DFT results

hexagonal La2O3 (P-3m1, trigonal), Sb(La), charge +2, on the O site with 4 La at 2.37 to 2.45 Å; r2SCAN (remark: such values missed their lab check, which had only other elements); mean initial-state La 3d binding energy shift of 3 atoms at 2.6 Å from the defect centre, relative to the pristine crystal: 0.21 eV; initial-state La 3d core-level binding energy shift relative to the pristine crystal for an atom 4.2 Å from the defect center: 0.10 eV; mean initial-state La 3d binding energy shift of 2 atoms at 4.3 Å from the defect centre, relative to the pristine crystal: 0.44 eV; initial-state La 3d core-level binding energy shift relative to the pristine crystal for an atom 5.4 Å from the defect center: -0.02 eV
amorphous Si3N4 with 4.3 NH2 and 4.3 NH per nm², reaction Hhfac → hfac* + H* (by O-H scission, opening one of the surface's Si-N bonds; Hhfac = hexafluoroacetylacetone (enol)), 1.16 nm² cell; optB88-vdW//r2SCAN+rVV10 (remark: not checked against measurements; its edge-sharing tetrahedra may be unusually reactive; one patch of a glass that a learned potential made; the slab has a lower form); reaction energy with the products still adsorbed, referenced to the separated reactants: -0.96 eV
freestanding HfO2 membrane with (010) faces and 6 cation layers, derived from the polar oIII polymorph (Pca2_1), polar axis c, with 1 H2O taken up on each face per 26 Å² cell; r2SCAN+rVV10 (remark: not checked against measurements; sensitive to the arrangement of H); magnitude of the vacuum-level offset between the two faces: 0.01 eV; ΔIP vs. bare film (bulk VBM reference, mean of both surfaces): -0.88 eV
AlH2(N,N′-dimethylacetamidinate) adsorbed on Al/Sc-terminated Al3Sc(111), Me-amd: N,N'-dimethylacetamidinate; rev-vdW-DF2 (remark: this method missed its lab check; some starts fell apart, so it may be short-lived); binding energy to the surface (negative if bound): -1.47 eV; ΔE_form (ref. Al(s), CH4(g), NH3(g), H2(g)): 2.63 eV
dehydrated a-SiO2 surface carrying free OH groups (1.4 per nm²) alongside strained, exposed Si atoms, Al atom (bonded to 2 C, and to O of the surface) of intact adsorbed AlMe3, coverage 0.69 per nm²; r2SCAN on r2SCAN+rVV10 geometries (remark: one small patch, and a learned potential made the glass; the surface is metastable, as it has a lower form; partly dissociated, with a bond stretched by over 18%; at best metastable, as a reacted form is lower); ground-state partial charge on Al from Bader analysis: 2.32 e; Q_Bader of Al (final state, incl. core-hole charge): 2.42 e; adsorbate Bader electron gain in the core-hole state (overstates charge transfer): 0.17
amorphous In-Ga-Zn oxide (In:Ga:Zn = 1:3:2), O atom (neighbours Ga at 1.85 Å (which has 4 O), Ga at 1.88 Å (4 O), In at 2.12 Å (5 O); 3.12 Å from the defect) at an O vacancy (charge +2; the missing O was bonded to 1 In and 2 Ga; nearest metals Ga at 2.2 Å, In at 2.6 Å, Ga at 3.0 Å, Zn at 3.4 Å and In at 3.5 Å), 1 eV broadening, energy scale calibrated to ZnO's measured peak; r2SCAN with a full core hole (remark: such values missed their lab check; a learned potential made the glass; includes a lasting rearrangement of the glass); O K-edge absorption threshold (taken at a cross-section of 0.25 Mb): 532.25 eV; centroid energy of the O K-edge absorption spectrum between 528 and 548 eV: 538.80 eV; oxygen K-edge absorption peak energy (1st of 4 peaks): 535.3 eV; O K-edge absorption peak energy (2nd of 4 peaks): 537.2 eV; E_peak (O K-edge absorption, peak 3 of 4): 539.4 eV; O K-edge XAS peak position (4th of 4 peaks): 544.9 eV
Ir (Fm-3m, cubic), Al diffusion by exchange with a vacancy, on Ir's site, paired with a vacancy of Ir; PBEsol on r2SCAN geometries (remark: not checked against measurements); migration barrier in all three dimensions: 2.53 eV; highest saddle-point energy for solute jumps, relative to the most stable solute–vacancy pair: 0.74 eV; solute–vacancy binding energy (positive = attractive): -0.07 eV
the aqueous cleavage of the Si-O bond of Si(OSiH3)2(OH)-OH (a cluster model of SiO2) by H3PO4, 3 further explicit waters, etchant at 1 mol/L, associative path; ωB97M-V/C-PCM//B3LYP-D4 (remark: this method missed its lab check); activation free energy at 25 °C (largest rise from the reactants or any earlier minimum): 59.9 kJ mol⁻¹; base-10 logarithm of the per-bond Eyring rate in s⁻¹ at 25 °C and an etchant concentration of 1 mol L⁻¹: 2.3
PtAl (P213, cubic), free-standing [111] nanowire (d = 0.59 nm), 16 atoms per repeat, as Al8Pt8, 300 K, current along the wire; r2SCAN (remark: not checked against measurements; partly reconstructed from the ideal cut); ballistic conductance for a Fermi level shift of -0.2 eV: 1.00 G₀; ballistic conductance for a Fermi level shift of -0.1 eV: 0.980 G₀; ballistic conductance for a Fermi level shift of +0.1 eV: 1.09 G₀; ballistic conductance for a Fermi level shift of +0.2 eV: 1.56 G₀
amorphous oxide of In and Ga in the atomic ratio 1:5, Ga atom (bonded to 5 O; 3.72 Å from the defect) at interstitial H (charge -1; as a hydroxyl; nearest metals Ga at 2.4 Å, Ga at 2.7 Å, In at 2.7 Å, Ga at 2.9 Å and Ga at 3.6 Å); r2SCAN (remark: such values missed their lab check; a learned potential made the glass; metals trap two of the electrons, and in HSE06 such forms are almost never as stable as charge +1; includes a lasting rearrangement of the glass); NQCC C_Q for Ga-71: 20.5 MHz; quadrupole asymmetry parameter η: 0.71
substitutional Nb on the Hf site in the Ti3AlC(001)/m-HfO2(001)/Ti3AlC(001) metal–insulator–metal stack, 2.2 Å from the electrode's outer plane at interface 1, at a site bonded to 6 O, 7.5×10¹³ per cm²; r2SCAN (remark: one site in one model; only its sign was checked against measurements); ΔΦe, positive for increasing effective work function: 0.33 eV
gaseous Mg(SiH3)2, name: bis(silyl)magnesium; ωB97X-D3(BJ); net atomic charge of magnesium in the Hirshfeld scheme: 0.50 e; Hirshfeld charge on each silyl ligand: -0.25 e
La in place of Hf at the 180° domain wall on (010) in polar orthorhombic (Pca21) Hf0.5Zr0.5O2, with the tetragonal pattern reversed and the polar layers in register, which is locally Pbca, cations ordered in planes that alternate along c, at +1% biaxial strain across the polar axis, charge -1, defect at (0, 0, 0) of the non-polar parent's cell, one defect per 53 Å² of wall; PBEsol on r2SCAN+rVV10 geometries (remark: not checked against measurements; uncorrected for its images' field, which can attract the wall); defect binding energy at the domain wall, where positive values favor binding: 0.080 eV; unsigned energy difference of the defect between the two domains: 0.000 eV
orthorhombic Hf0.5Zr0.5O2 between TiN(111) electrodes, Hf atom (bonded to 5 O at 2.03 to 2.24 Å; 2.9 Å into the orthorhombic Hf0.5Zr0.5O2 from the electrode's outer plane that the polarization points away from) in a stack; LAK ΔSCF on r2SCAN geometries (remark: atoms' shifts narrowly missed their lab check; one small model of the interface; the stack's own moments are left out; a final state screened by an electron from the metal, up to 1 eV under the poorly screened one; the oxide's binding energies are probably too high); offset of the solid's Fermi-referenced Hf 4f binding energy from the vacuum-referenced Hf 4f ionization energy of gaseous HfF4: -8.92 eV
Ni(CH3N(CH2)CH2CH2N(CH3)CH3) adsorbed on Ni/Si-terminated NiSi(111); rev-vdW-DF2; shortest Ni–Si bond length between adsorbate and surface: 2.25 Å; d_min(Ni_ads-Ni_surf): 2.51 Å; shortest C–Si bond length between adsorbate and surface: 1.92 Å; largest C-N bond length inside the adsorbate: 1.49 Å; C–C bond distance in the adsorbate: 1.53 Å; d(Ni–N) in the adsorbate: 2.05 Å
gas-phase reaction AsH2Me → AsH + CH4; PBE0-D3(BJ); modulus of the imaginary harmonic frequency of the transition structure: 386 cm^-1; As···H separation in the TS structure for the bond undergoing scission: 1.658 Å; As···C separation in the TS structure for the bond undergoing scission: 2.321 Å; interatomic distance between carbon and hydrogen in the transition state, for the bond that forms: 1.275 Å
electron-impact ion-pair formation from gas-phase ClOF giving ClF⁺ and O⁻; CCSD(T)//ωB97X-D3(BJ) (remark: not checked against measurements); thermochemical threshold Eth(0 K): 12.80 eV
oxygen interstitial at the asymmetric Σ33 grain boundary (-2 -13 5)/(-3 -3 2) in body-centered cubic molybdenum, 33.6° misorientation, site ranked 18 of 90 from the most stable by a learned potential, 0.72 solute atoms per nm²; r2SCAN (remark: not checked against measurements); segregation energy E_seg, referenced to the lowest-energy site in bulk Mo (negative means segregation is favorable): -2.03 eV
amorphous oxide of In and Zn in the atomic ratio 1:1, O atom (neighbours Zn at 2.03 Å (which has 4 O), In at 2.09 Å (5 O), In at 2.19 Å (6 O), In at 2.27 Å (6 O)), defect-free, quenched sample 1, 1 eV broadening, energy scale calibrated to ZnO's measured peak; r2SCAN with a full core hole (remark: not checked against measurements; a learned potential made the glass); O K-edge XANES peak height (absolute cross section, peak 1 of 3): 1.02 Mb; O K-edge XAS peak cross-section (peak 2 of 3): 0.68 Mb; O K-edge NEXAFS cross section at the 3rd of 3 maxima: 0.79 Mb
CH3CC adsorbed on the Si-terminated Mo3Si(110) surface; RPBE//rev-vdW-DF2 (remark: the same calculation in rev-vdW-DF2 missed its lab check); reaction energy of formation from gaseous CH4 and gaseous H2: 4.23 eV
ordered Hf0.5Zr0.5O2 (Pc, monoclinic), Ga(Hf), polar orthorhombic phase, Hf and Zr in alternate (001) planes, charge -2, spin 1/2, about C1 symmetry, nucleus: O with 2 Zr at 2.06 to 2.16 Å and 1 Hf at 2.09 Å, 2.67 Å from the atom with the most spin; DD-PBE0 on HSE06 geometries (remark: this charge is never the stable one; the sign means little, as η is near 1); ¹⁷O quadrupole coupling constant: -1.33 MHz
wurtzite AlN with La on 16.7% of the cation sites, (0001) film at +1% biaxial strain, one quasi-random Al40La8N48 cell, uniform polarization reversal through the layered hexagonal structure; r2SCAN+rVV10; volume per cation site at the transition state: 23.30 Å^3; saddle-point c/a ratio: 1.528; calculated band-gap energy (at the transition state): 2.44 eV
ZrSi (Cmcm); r2SCAN + defect scattering theory (remark: not checked against measurements; this defect holds the excess only above a site fraction of about 2e-10 at 400 °C); residual resistivity per at.% excess Si (dilute limit, off-center Si on the Zr site as the compensating defect): 35.9 micro-ohm cm
Si in place of Mo at the MoSi2(110) (tetragonal) / TaN(0001) (WC-type, N-terminated) coincidence interface, one antisite atom per 0.71 nm², matched at 4:9 surface cells, rotated by 0.1°, TaN strained by 2.8% and 2.5%; r2SCAN (remark: this method missed its lab check; an idealized interface, with no sites tried inside the TaN; the host has moments that may be an artifact; the fracture surfaces are metastable); antisite-induced change in W_sep per atom, Rice–Wang thermodynamic model, antisite on the TaN fracture surface (negative if embrittling): -2.55 eV; ΔW_sep/A, antisite atom on the TaN fracture surface: -0.58 J/m²
e + Ga(NCO) → Ga+ + NCO- + e (ion-pair production, gas phase); r2SCAN-D4//ωB97X-D3(BJ) (remark: not checked against measurements); thermochemical threshold Eth(0 K): 7.39 eV
gaseous IrOCl2⁺, singlet, cation of: dichlorooxoiridium; r2SCAN-D4//ωB97X-D3(BJ); singlet–triplet electronic energy gap (ET − ES): 0.08 eV
reaction SiF2(SH)(g) + e⁻ → SiF(SH)⁻(g) + F(g); CCSD(T)//ωB97X-D3(BJ) (remark: not checked against measurements); thermochemical threshold Eth(0 K): 4.04 eV
Pca2₁ HfO2 with 9.38% Mg on cation sites, compensated by vacancies on 4.69% of O sites, stress-free, one quasi-random Hf29Mg3O61 cell; HSE06 (remark: not checked against measurements); calculated band-gap energy (counting any defect levels): 5.30 eV
gas-phase dissociation InCl(NMe3) → InCl + NMe3; ωB97M-V//ωB97X-D3(BJ) (remark: not checked against measurements); D_0: 0.59 eV
aqueous reaction HF + H3FO6Si4 (SMILES F[Si]12O[SiH]3O[SiH](O[SiH](O3)O1)O2) → H4F2O6Si4 (SMILES O[SiH]1O[SiH]2O[SiH](O1)O[Si](F)(F)O2), undissociated molecules at 1 mol/L in pure water, no explicit solvent; ωB97M-V/SMD//B3LYP-D4 (remark: checked against only a few measurements; the continuum hydrates HF too weakly); ΔG_rxn at 25 °C: -80.3 kJ mol⁻¹; ΔrE (electronic): -112.2 kJ mol⁻¹
InGaZnO4 (amorphous, low density, 4.75 g/cm³), O atom (bonded to 1 In and 2 Zn; 3.51 Å from the defect) at an O vacancy (charge +2; the missing O was bonded to 2 In and 1 Zn; nearest metals Zn at 2.4 Å, Zn at 2.8 Å, In at 2.9 Å, Ga at 3.9 Å and Zn at 4.0 Å); r2SCAN (remark: such values missed their lab check; a learned potential made the glass; includes a lasting rearrangement of the glass); ¹⁷O NMR quadrupolar coupling parameter C_Q: 4.78 MHz; quadrupole asymmetry parameter η: 0.69
splitting of surface-bound AlH2(N(CH3)3) into surface-bound AlH2 and N(CH3)3 fragments on the (0001) face of ruthenium; rev-vdW-DF2 (remark: this method puts whole depositions too far uphill); reaction energy for separately adsorbed reactants and products: 0.55 eV